Calculated properties

At the r²SCAN-D4//ωB97X-D3(BJ) level, electron-attachment-induced dissociation of gaseous GaI into Ga⁻ and a neutral iodine atom (remark: not checked against measurements; an atom's spin-orbit lowering may be too small) shows a 0 K thermochemical limit for the reaction of 3.09 eV.

At the CCSD(T)//ωB97X-D3(BJ) level, the gas-phase dissociative electron attachment e⁻ + Si(NMe2)(OEt) → Si(OEt)⁻ + NMe2 (remark: not checked against measurements) shows a 0 K thermochemical limit for the reaction of 3.57 eV.

At the ωB97M-V//ωB97X-D3(BJ) level, gas-phase negative ion formation via e⁻ + VOF → VF + O⁻ (remark: not checked against measurements; unsure, as CCSD(T) disagrees) shows a 0 K thermochemical limit for the reaction of 4.81 eV.

At the CCSD(T)//ωB97X-D3(BJ) level, the gas-phase dissociative electron attachment e⁻ + YI2(OH) → YI(OH)⁻ + I (remark: not checked against measurements) shows a 0 K thermochemical limit for the reaction of 2.52 eV.

According to r²SCAN-D4//ωB97X-D3(BJ), the gas-phase dissociative ionization e⁻ + GeClBr3 → GeBr3⁺ + Cl + 2 e⁻ (remark: not checked against measurements) has a 0 K thermochemical limit for the reaction of 11.74 eV.

According to r²SCAN-D4//ωB97X-D3(BJ), the gas-phase dissociative ionization e⁻ + YCl2(SH) → YCl(SH)⁺ + Cl + 2 e⁻ (remark: not checked against measurements) has a 0 K thermochemical limit for the reaction of 11.67 eV.

According to ωB97M-V//ωB97X-D3(BJ), the reaction TeCl(NCO)(g) + e⁻ → TeCl⁻(g) + NCO(g) (remark: not checked against measurements) has a 0 K thermochemical limit for the reaction of 0.13 eV.

According to PBE0-D3(BJ)//ωB97X-D3(BJ), the gas-phase ion-pair formation e⁻ + Si(tBu)Cl2 → Si(tBu)Cl⁺ + Cl⁻ + e⁻ (remark: not checked against measurements) has a 0 K thermochemical limit for the reaction of 7.90 eV.